According to GGA-PBE, a (11-20)-oriented surface of Cd2HgS2Se (space group P3m1) (4.3 Å film) has a mean distance to the nearest neighbour of 2.511 Å, a distance between the film's outermost nuclei of 2.755 Å and a shortest distance between two atoms of 2.486 Å.